Simulation summary

## 4H-carborundum (space group P6₃mc), nearest-neighbor Si(C)–Mg(Si) pair, 4H polytype, charge 0, C3v symmetry, local vibrational mode: the 2nd highest of 2, mostly of atoms other than the defect's Mg, 2-fold degenerate, in a phonon gap
r2SCAN results
fraction of the mode's kinetic energy localized on the defect's Mg atom: 0.04
fraction of the mode's kinetic energy on a C atom 2.02 Å from the defect's Mg atom (3rd largest fraction among 3 such atoms): 0.03
lower of the kinetic energy distribution (KED) fractions for the 2 silicon atoms 2.53 Å from the defect's magnesium: 0.03
squared amplitude of the normalized mass-weighted eigenvector on a C atom 2.24 Å from the defect Mg: 0.03

## elemental silicon, nearest-neighbor Clᵢ–As(Si) pair, charge 0, Cs symmetry, local vibrational mode: the only one, mainly a stretch of Si-Cl
r2SCAN results
squared amplitude of the normalized mass-weighted eigenvector on a Si atom 2.06 Å from the defect Cl: 0.43
fraction of the mode's kinetic energy localized on the defect's Cl atom: 0.39
mode KE fraction on one nearby Si: 0.07
vibration angle of the defect's Cl atom from a ⟨111⟩ direction: 8 deg

## monoclinic hafnium dioxide, nearest-neighbor Hᵢ–Mg(Hf) pair, charge -1, C1 symmetry, local vibrational mode: the 2nd highest of 3, a bend or wag of H across its bond to O
r2SCAN results
fraction of the mode's kinetic energy localized on the defect's H atom: 0.97

## alpha-quartz SiO2 (space group P3221), C on Si's site next to Sn on Si's site, charge 0, C1 symmetry, local vibrational mode: the 5th highest of 5, mostly of atoms other than the defect's C, in a phonon gap
r2SCAN results
remark: the structure may be metastable in r2SCAN; may lie within the host's longitudinal optical band
fractional contribution to the kinetic energy of the mode from one oxygen atom located 1.41 Å from the defect carbon: 0.30
proportion of the vibrational mode's kinetic energy carried by an O neighbour 1.39 Å away from the C of the defect (greatest share of 3 such neighbours): 0.24
fractional contribution of a nearby silicon atom to the kinetic energy of the mode (greater of 2 such contributions): 0.14
fractional contribution of a nearby silicon atom to the kinetic energy of the mode (lesser of 2 such contributions): 0.13
fractional contribution to the mode's kinetic energy from the 2nd largest contributor of 3 oxygen atoms 1.39 Å from the defect's carbon: 0.05
fraction of the mode's kinetic energy localized on the defect's C atom: 0.05

## β-trisilicon tetranitride, C(Si) center, charge 0, Cs symmetry, local vibrational mode: the 2nd highest of 3, in a phonon gap
r2SCAN results
remark: may lie within the host's longitudinal optical band
fractional contribution to the kinetic energy of the mode from one nitrogen atom located 1.53 Å from the defect carbon: 0.25
proportion of the vibrational mode's kinetic energy carried by an N neighbour 1.54 Å away from the C of the defect (greatest share of 3 such neighbours): 0.14
fraction of the mode's kinetic energy localized on the defect's C atom: 0.11
mode KE fraction on one nearby Si: 0.11
fractional contribution to the mode's kinetic energy from the 2nd largest contributor of 3 nitrogen atoms 1.54 Å from the defect's carbon: 0.05
kinetic energy distribution (KED) fraction for the 3rd most contributing of 3 N atoms located 1.54 Å from the defect C: 0.04

## gallium(III) nitride, nearest-neighbor Si(Ga)–Li(Ga) pair, charge -1, Cs symmetry, local vibrational mode: the 3rd highest of 5 found about its light atoms
r2SCAN results
remark: further local modes may be missing; may lie within the host's longitudinal optical band
fraction of the mode's kinetic energy localized on the defect's Si atom: 0.18
fraction of the mode's kinetic energy on an N atom 1.80 Å from the defect's Si (larger fraction of 2 such atoms): 0.18
fractional contribution to the mode's kinetic energy from the smaller contributor of 2 nitrogen atoms 1.80 Å from the defect's silicon: 0.11
fractional contribution to the kinetic energy of the mode from one nitrogen atom located 1.79 Å from the defect silicon: 0.10
fractional contribution to the kinetic energy of the mode from one nitrogen atom located 1.72 Å from the defect silicon: 0.04
fractional contribution of a nearby nitrogen atom to the kinetic energy of the mode (greater of 2 such contributions): 0.03

## indium gallium zinc oxide (space group P2/m), nearest-neighbor Si(Ga)–N(O) pair, Ga and Zn ordered in rows, charge +1, C1 symmetry, local vibrational mode: the 3rd highest of 4
r2SCAN results
fractional contribution to the kinetic energy of the mode from one oxygen atom located 1.69 Å from the defect silicon: 0.34
fraction of the mode's kinetic energy localized on the defect's N atom: 0.25
fractional contribution to the kinetic energy of the mode from one oxygen atom located 1.67 Å from the defect silicon: 0.24
fractional contribution to the kinetic energy of the mode from one oxygen atom located 1.64 Å from the defect silicon: 0.12
fraction of the mode's kinetic energy localized on the defect's Si atom: 0.02